Simulation summary

| Crystal | Case | Functional | Remark | Result |
|---|---|---|---|---|
| elementary step N(CH<sub>3</sub>)<sub>2</sub>* → CH<sub>3</sub>NCH<sub>2</sub>* + H* on the Al-terminated (110) surface of γ-TiAl | - | r²SCAN+rVV10//rev-vdW-DF2 | the same calculation in rev-vdW-DF2 missed its lab check; the slab's lower magnetic state isn't used | E<sub>TS</sub> − E<sub>IS</sub>, with the adsorbed reactant as initial state 1.27 eV |
| decomposition of the RuF adsorbate to Ru and F adatoms on ruthenium (0001) | - | RPBE//rev-vdW-DF2 | - | E<sub>TS</sub> − E<sub>IS</sub>, with the adsorbed reactant as initial state 1.28 eV |
| *CH<sub>3</sub>C(CH<sub>3</sub>)NC → *CH<sub>3</sub>C(CH<sub>2</sub>)NC + *H on the Ni/Si-terminated NiSi(111) facet | - | optB88-vdW//rev-vdW-DF2 | the same calculation in rev-vdW-DF2 missed its lab check | E<sub>TS</sub> − E<sub>IS</sub>, with the adsorbed reactant as initial state 1.46 eV |
| reaction Ti(N(CH3)2)3(NH2)(Cp)* → Ti(N(CH3)2)3(Cp)* + NH2* on N/Ti-terminated TiN(100) | - | r²SCAN+rVV10//rev-vdW-DF2 | the same calculation in rev-vdW-DF2 missed its lab check | E<sub>TS</sub> − E<sub>IS</sub>, with the adsorbed reactant as initial state 1.00 eV |
| SiCl<sub>2</sub>(ads) → SiCl(ads) + Cl(ads) on TiSi<sub>2</sub>(111) (C54 phase, Si termination, Si precoverage 17.6 nm⁻²) | periodic surface cell of 1.36 square nanometres | r²SCAN+rVV10//rev-vdW-DF2 | the same calculation in rev-vdW-DF2 missed its lab check on clean surfaces' barriers; the surface itself rearranges; the layer rearranges into a lower form than its reference; the layer has a lower arrangement that the search missed; the search may have missed a lower arrangement of the layer | E<sub>TS</sub> − E<sub>IS</sub>, with the adsorbed reactant as initial state 0.88 eV |
| surface reaction CCHCHCHC_ads → CHCHCHC_ads + C<sub>ads</sub> over Ir(111) | - | r²SCAN+rVV10//rev-vdW-DF2 | the same calculation in rev-vdW-DF2 missed its lab check | E<sub>TS</sub> − E<sub>IS</sub>, with the adsorbed reactant as initial state 1.64 eV |
| dissociation of adsorbed Al(N(CH<sub>3</sub>)<sub>2</sub>)(acac) into adsorbed Al(N(CH<sub>3</sub>)<sub>2</sub>) and adsorbed acac on the Al/Rh-terminated RhAl(110) surface | acac: acetylacetonate | rev-vdW-DF2 | this method missed its lab check; DFT didn't follow the whole path | E<sub>TS</sub> − E<sub>IS</sub>, with the adsorbed reactant as initial state 1.55 eV |
| surface reaction SiICH<sub>2</sub>CHCH<sub>2</sub>_ads → CH<sub>2</sub>CHCH<sub>2</sub>_ads + SiI_ads at the Co/Si-terminated (100) surface of CoSi | - | r²SCAN+rVV10//rev-vdW-DF2 | the same calculation in rev-vdW-DF2 missed its lab check; the slab's lower magnetic state isn't used | E<sub>TS</sub> − E<sub>IS</sub>, with the adsorbed reactant as initial state 1.01 eV |
| the reaction H2O2* → OOH* + H* on Cu(111) | - | rev-vdW-DF2 | this method missed its lab check; a lower path, on which other bonds change too, may exist | E<sub>TS</sub> − E<sub>IS</sub>, with the adsorbed reactant as initial state 0.85 eV; transition-state energy referenced to the vapour-phase reactant 0.46 eV |
| the reaction HfNI* → HfN* + I* on Hf/N-terminated HfN(100) | - | optB88-vdW//rev-vdW-DF2 | the same calculation in rev-vdW-DF2 missed its lab check; the program warned about an electronic state; the saddle has no imaginary mode on a rigid slab; the saddle is mainly another motion than the bond's breaking | E<sub>TS</sub> − E<sub>IS</sub>, with the adsorbed reactant as initial state 0.44 eV |
| the reaction cyclo[C(CH2CH3)(O)CHCHCHCH]* → (EtCp)* + O* on Mo(110) | - | r²SCAN+rVV10//rev-vdW-DF2 | the same calculation in rev-vdW-DF2 missed its lab check | E<sub>TS</sub> − E<sub>IS</sub>, with the adsorbed reactant as initial state 0.25 eV |
| the reaction CH3OH* → CH3O* + H* on W(110) | - | optB88-vdW//rev-vdW-DF2 | the same calculation in rev-vdW-DF2 missed its lab check | E<sub>TS</sub> − E<sub>IS</sub>, with the adsorbed reactant as initial state 0.37 eV; transition-state energy referenced to the vapour-phase reactant -0.56 eV |
| reaction P2* → 2 P* on Ni-terminated δ-Ni2Si(100) (axes b < a < c) | - | r²SCAN+rVV10//rev-vdW-DF2 | the same calculation in rev-vdW-DF2 missed its lab check; the saddle has no imaginary mode on a rigid slab; the barrier may be too low, as DFT didn't follow the whole path | E<sub>TS</sub> − E<sub>IS</sub>, with the adsorbed reactant as initial state 0.26 eV |
| the reaction CHC* → CH* + C* on Si-terminated hexagonal MoSi2(10-11) | - | r²SCAN+rVV10//rev-vdW-DF2 | the same calculation in rev-vdW-DF2 missed its lab check | E<sub>TS</sub> − E<sub>IS</sub>, with the adsorbed reactant as initial state 2.15 eV |
| surface reaction CH<sub>3</sub>CH_ads → CH<sub>3</sub>_ads + CH_ads at the Al/Ir-terminated (110) surface of IrAl | - | rev-vdW-DF2 | this method missed its lab check | E<sub>TS</sub> − E<sub>IS</sub>, with the adsorbed reactant as initial state 1.31 eV |
| *C<sub>2</sub>H<sub>5</sub> → *C<sub>2</sub>H<sub>4</sub> + *H on the Al/Ni-terminated NiAl(110) facet | - | r²SCAN+rVV10//rev-vdW-DF2 | the same calculation in rev-vdW-DF2 missed its lab check | E<sub>TS</sub> − E<sub>IS</sub>, with the adsorbed reactant as initial state 0.64 eV |
| reaction of adsorbed MoO(NH<sub>3</sub>)Cl<sub>3</sub> to form adsorbed MoO(HCl)(NH<sub>2</sub>)Cl<sub>2</sub> at the molybdenum/nitrogen-terminated (001) face of beta-phase Mo<sub>2</sub>N | - | optB88-vdW//rev-vdW-DF2 | the same calculation in rev-vdW-DF2 missed its lab check | E<sub>TS</sub> − E<sub>IS</sub>, with the adsorbed reactant as initial state 1.40 eV |
| loss of one Cl atom from adsorbed SiCl<sub>3</sub>N(CH<sub>3</sub>)<sub>2</sub> to the surface, forming SiCl<sub>2</sub>N(CH<sub>3</sub>)<sub>2</sub>* and Cl*, on Si-terminated TaSi<sub>2</sub>(10-12) | - | optB88-vdW//rev-vdW-DF2 | the same calculation in rev-vdW-DF2 missed its lab check | E<sub>TS</sub> − E<sub>IS</sub>, with the adsorbed reactant as initial state 0.69 eV; transition-state energy referenced to the vapour-phase reactant -0.16 eV |
| *CNH → *CN + *H on the Al/Co-terminated CoAl(110) facet | - | rev-vdW-DF2 | this method missed its lab check | E<sub>TS</sub> − E<sub>IS</sub>, with the adsorbed reactant as initial state 0.62 eV |
| Ni(CH<sub>2</sub>CHCH<sub>2</sub>)<sub>2</sub>* dissociation to Ni(CH<sub>2</sub>CHCH<sub>2</sub>)(CH<sub>2</sub>CHCH)* + H* at the (111) surface of nickel | - | r²SCAN+rVV10//rev-vdW-DF2 | the same calculation in rev-vdW-DF2 missed its lab check; it probably has a faster way to split | E<sub>TS</sub> − E<sub>IS</sub>, with the adsorbed reactant as initial state 0.54 eV; transition-state energy referenced to the vapour-phase reactant -1.81 eV |
| formation of surface-bound Al(acac) and one I adatom from Al(acac)I adsorbed on the Al/Sc-terminated (111) facet of Al<sub>3</sub>Sc | acac: acetylacetonate | r²SCAN+rVV10//rev-vdW-DF2 | the same calculation in rev-vdW-DF2 missed its lab check | E<sub>TS</sub> − E<sub>IS</sub>, with the adsorbed reactant as initial state 0.37 eV |
| SiHN(CH<sub>3</sub>)<sub>2</sub>_ad → SiN(CH<sub>3</sub>)<sub>2</sub>_ad + H_ad on PtSi (011) (Si-terminated, axes b < a < c) | - | rev-vdW-DF2 | this method missed its lab check | E<sub>TS</sub> − E<sub>IS</sub>, with the adsorbed reactant as initial state 0.47 eV |
| the reaction CH2NH2* → CH2NH* + H* on Al-terminated RuAl(100) | - | r²SCAN+rVV10//rev-vdW-DF2 | the same calculation in rev-vdW-DF2 missed its lab check | E<sub>TS</sub> − E<sub>IS</sub>, with the adsorbed reactant as initial state 1.10 eV |
| reaction Ta((CH3)3CN)(N(CH3)2)* → Ta((CH3)3CN)* + N(CH3)2* on Al-terminated Al3Ta(110) | - | r²SCAN+rVV10//rev-vdW-DF2 | the same calculation in rev-vdW-DF2 missed its lab check; an earlier saddle may be higher | E<sub>TS</sub> − E<sub>IS</sub>, with the adsorbed reactant as initial state 1.30 eV |
| RhF* → Rh* + F* on Si-precovered Rh(111) (15.9 Si/nm²) | periodic surface cell of 1.01 square nanometres | rev-vdW-DF2 | this method missed its lab check on clean surfaces' barriers | E<sub>TS</sub> − E<sub>IS</sub>, with the adsorbed reactant as initial state 0.21 eV; reverse activation energy relative to the separately adsorbed products 0.88 eV; change in transition-state energy from the clean surface, with both energies relative to the gas -2.08 eV |
| reaction C2* → 2 C* on Si-terminated ZrSi2(021) (axes c < a < b) | - | r²SCAN+rVV10//rev-vdW-DF2 | the same calculation in rev-vdW-DF2 missed its lab check; a much lower path may exist | E<sub>TS</sub> − E<sub>IS</sub>, with the adsorbed reactant as initial state 2.36 eV |
| reaction Ta((CH3)3CN)(NH2)* → Ta((CH3)3CN)* + NH2* on N-terminated ε-TaN(10-11) | - | rev-vdW-DF2 | this method missed its lab check | E<sub>TS</sub> − E<sub>IS</sub>, with the adsorbed reactant as initial state 0.98 eV |
| loss of one F atom from adsorbed PF<sub>3</sub> to the surface, forming PF<sub>2</sub>* and F*, on Si-terminated NiSi<sub>2</sub>(111) | - | optB88-vdW//rev-vdW-DF2 | the same calculation in rev-vdW-DF2 missed its lab check | E<sub>TS</sub> − E<sub>IS</sub>, with the adsorbed reactant as initial state 0.77 eV; transition-state energy referenced to the vapour-phase reactant 0.40 eV |
| reaction AlH(Me-amd)* → Al(Me-amd)* + H* on Co(0001) | Me-amd: N,N'-dimethylacetamidinate | RPBE//rev-vdW-DF2 | - | E<sub>TS</sub> − E<sub>IS</sub>, with the adsorbed reactant as initial state 1.09 eV |
| decomposition of adsorbed cyclo[CCHCHCHCHCH] to adsorbed cyclo[CCCHCHCHCH] and adsorbed H on Si-terminated tetragonal WSi<sub>2</sub>(112) | - | rev-vdW-DF2 | this method missed its lab check | E<sub>TS</sub> − E<sub>IS</sub>, with the adsorbed reactant as initial state 1.61 eV |
| the reaction MoO(OH)Br2* → MoO2Br2* + H* on Si-terminated Mo3Si(110) | - | r²SCAN+rVV10//rev-vdW-DF2 | the same calculation in rev-vdW-DF2 missed its lab check | E<sub>TS</sub> − E<sub>IS</sub>, with the adsorbed reactant as initial state 1.30 eV |
| the reaction SiH2OH* → SiH2* + OH* on Ru/Si-terminated CsCl-type RuSi(110) | - | RPBE//rev-vdW-DF2 | the saddle is mainly another motion than the bond's breaking | E<sub>TS</sub> − E<sub>IS</sub>, with the adsorbed reactant as initial state 1.40 eV |